PBEsol gives Hf4N3 (C2/m, monoclinic) (remark: without LO-TO splitting) a top optical phonon of 569 cm-1.
PET-OMAD-S (machine-learned potential) predicts that CaMgMo2N6 (P1, triclinic) (remark: without LO-TO splitting) has a top optical phonon of 1494 cm-1.
SevenNet-l3i5 (machine-learned potential) predicts that IrNi11 (P-62m, hexagonal) (remark: without LO-TO splitting) has a top optical phonon of 297 cm-1.
PET-OMAD-S (machine-learned potential) gives Ca4ZnCu5Ga2 (Amm2, orthorhombic) (remark: without LO-TO splitting) a top optical phonon of 216 cm-1.
r2SCAN gives HfPd2In (P4/mmm, tetragonal) (ε = +1.5% along [100], all other strain components zero) (remark: without LO-TO splitting) a top optical phonon of 161 cm-1.
MACE-MPA-0 (machine-learned potential) predicts that PtPd5As (P4/mmm, tetragonal) (remark: without LO-TO splitting) has a top optical phonon of 219 cm-1.
MACE-MPA-0+D3(BJ) (machine-learned potential) predicts that Ge4RuP4 (P1, triclinic) (remark: without LO-TO splitting) has a top optical phonon of 380 cm-1.
MACE-MPA-0 (machine-learned potential) gives Zr8NiPdGa2 (P422, tetragonal) (remark: without LO-TO splitting) a top optical phonon of 189 cm-1.
PET-OMat-S (machine-learned potential) predicts that YIrAl (P-62m) (remark: without LO-TO splitting) has a top optical phonon of 322 cm-1.
PET-MAD-S 1.6 (machine-learned potential) gives BaAg2ZnPb (Imm2, orthorhombic) (remark: without LO-TO splitting) a top optical phonon of 159 cm-1.
SevenNet-0 (machine-learned potential) predicts that FeCo2Ga (P4/mmm, tetragonal) (remark: without LO-TO splitting) has a top optical phonon of 269 cm-1.
PET-OMAD-S+D3(BJ) (machine-learned potential) predicts that Sr2GaP2O8F2 (P2_1/c, monoclinic) ((001) in-plane biaxial strain of +1.5%, no out-of-plane cell relaxation) (remark: without LO-TO splitting) has a top optical phonon of 1030 cm-1.
r2SCAN+D3(BJ) gives C4H10F4GeS2 (P2_1/c, monoclinic) (remark: without LO-TO splitting) a top optical phonon of 3190 cm-1.
PET-OMat-S (machine-learned potential) predicts that VPt8 (I4/mmm) (remark: without LO-TO splitting) has a top optical phonon of 182 cm-1.
PET-OMat-S (machine-learned potential) gives BaAgGa6 (P4/mmm) (remark: without LO-TO splitting) a top optical phonon of 190 cm-1.
MACE-MPA-0 (machine-learned potential) gives PbZn4Te5 (I4/mmm, tetragonal) (remark: without LO-TO splitting) a top optical phonon of 162 cm-1.